Task: estimate the PBEsol result for randomly located nitrogen interstitial defects (N_i) in cubic Mo3Si in Pm-3n (6.2 per 100 lattice sites).
Answer: typical distance from N to the nearest N 4.01 Å, typical distance from N to the nearest Si 1.71 Å, typical distance from N to the nearest Mo 2.01 Å, typical distance from Si to the nearest Si 4.06 Å, typical distance from Si to the nearest Mo 2.64 Å and typical distance from Mo to the nearest Mo 2.44 Å